DFT results

Task: estimate the DFT-HSE06 result for a regular O atom near the interface of HfO₂ on Si(001) (0.3 Å into the amorphous HfO2 from interface 1, the upper (001) face of Si against HfO2, total charge +1, reaction: H in a bond of the channel → H on the interface's O) (remark: one path at one site in one model; not checked against measurements).
Answer: energy of the final state relative to the initial state 0.59 eV

Q: What does RPBE give for vacant O site near the boundary between Al₂SiO₅ and GaN(0001) (1.1 Å into the amorphous Al2SiO5 from interface 2, the N face, (000-1), of GaN against Al2SiO5, total charge 0, reaction: among the atoms of the O vacancy + H2, a step that breaks Al-Si and H-H and forms Al-H, Al-H, Al-H, O-Si and Si-H) (remark: one path at one site in one model; not checked against measurements)?
A: The energy of the final state relative to the initial state is -0.08 eV.

Task: estimate the r2SCAN+rVV10 result for V_O near the interface of orthorhombic Hf₀.₅Zr₀.₅O₂ with its (100) face on amorphous Al₂O₃ (5.9 Å into the orthorhombic Hf0.5Zr0.5O2 from interface 1, total charge 0, reaction: among the atoms of the O vacancy + H2, a step that breaks Zr-H and Hf-H and forms Hf-H) (remark: one path at one site in one model; the start was held apart, and is no minimum; not checked against measurements).
Answer: energy of the final state relative to the initial state -0.84 eV

Q: What does HISS give for a normal Si-Si bond in the near-interface region of SiO₂ on (001)-oriented Si (model 3) (1.6 Å into the Si from interface 1, total charge 0, reaction: Si-Si + HCl → Si-Cl + H-Si) (remark: one path at one site in one model; not checked against measurements)?
A: The energy of the final state relative to the initial state is 0.49 eV.

Q: What does r2SCAN+rVV10 give for an ordinary bond between two As atoms in the near-interface region of Al₂O₃ on (001)-oriented, As-terminated GaAs (1.5 Å into the GaAs from interface 2, the lower As-terminated (001) face of GaAs against Al2O3, total charge 0, reaction: As-As + H2O → As-OH + H-As) (remark: one path at one site in one model; may include a change elsewhere in the stack; not checked against measurements)?
A: The energy of the final state relative to the initial state is 1.14 eV.

Q: What does RPBE give for an intact Si-O bond near the interface of HfO₂/SiO₂ on Si-strained Si₀.₇₅Ge₀.₂₅(001) (1.7 Å into the amorphous SiO2 from interface 1, the upper (001) face of Si0.75Ge0.25 against SiO2, total charge 0, reaction: among the atoms of Si-O + H2O, a step that breaks Hf-O and O-H and forms O-H and Si-O) (remark: one path at one site in one model; an end point may not be fully relaxed; not checked against measurements)?
A: The energy of the final state relative to the initial state is 2.33 eV.

Q: What does RPBE give for an O vacancy near the interface of Si4O5N2 on Si(001) (0.8 Å into the amorphous Si4O5N2 from interface 1, total charge 0, reaction: among the atoms of Si-Si + HF, a step that breaks F-H and forms Si-F and Si-H) (remark: one path at one site in one model; an end point may not be fully relaxed; may include a change elsewhere in the stack; the path dips below its end; the products have a lower arrangement; not checked against measurements)?
A: The energy of the final state relative to the initial state is -2.78 eV.

Task: estimate the r2SCAN+rVV10 result for a dangling bond of N3≡Ga• type near the SiO₂ interface with both polar faces of Al₀.₂₅Ga₀.₇₅N (0.6 Å into the Al0.25Ga0.75N from interface 1, the metal face, (0001), of Al0.25Ga0.75N against SiO2, total charge 0, reaction: among the atoms of Ga• + NH3, a step that breaks Ga-N and N-H and forms Al-N and Ga-H) (remark: one path at one site in one model; an end point may not be fully relaxed; the path dips below its end; not checked against measurements).
Answer: energy of the final state relative to the initial state 0.77 eV

Task: estimate the DFT-r2SCAN result for an N DB with two Si back bonds and one Ga back bond near the Si₃N₄/Al₀.₂₅Ga₀.₇₅N interfaces on the polar faces (1.4 Å into the amorphous Si3N4 from interface 1, the metal face, (0001), of Al0.25Ga0.75N against Si3N4, total charge 0, reaction: N-H + H′2 → N-H′ + HH′) (remark: one path at one site in one model; not checked against measurements).
Answer: energy of the final state relative to the initial state 0.00 eV

Q: What does r2SCAN+rVV10 give for a germanium dangling bond back-bonded to three germanium atoms near the interface of HfO₂ with Ge(001) (0.6 Å into the Ge from interface 1, the upper (001) face of Ge against HfO2, total charge 0, reaction: Ge• + HCl → Ge-Cl + H) (remark: one path at one site in one model; the released atom ends up bonded, not free; an end point may not be fully relaxed; the path dips below its start; not checked against measurements)?
A: The energy of the final state relative to the initial state is 0.09 eV.

Q: What does r2SCAN+rVV10 give for an O vacancy near the interface of amorphous Y2O3 on amorphous SiO2 (1.3 Å into the amorphous Y2O3 from interface 1, total charge 0, reaction: among the atoms of the O vacancy + H2, a step that breaks Y-O, Y-H, Y-O and Y-H and forms Y-H, Y-O, Y-H and Y-H) (remark: one path at one site in one model; an end point may not be fully relaxed; the path dips below its end; not checked against measurements)?
A: The energy of the final state relative to the initial state is 0.09 eV.

Q: What does DFT-HSE06 give for Si DB with Si_2O backbonding near the HfSiO₄/Si(001) interface (0.6 Å into the Si from interface 2, the lower (001) face of Si against HfSiO4, total charge 0, reaction: Si• + HCl → Si-Cl + H) (remark: one path at one site in one model; the released atom ends up bonded, not free; an end point may not be fully relaxed; the path dips below its end; not checked against measurements)?
A: The energy of the final state relative to the initial state is -0.27 eV.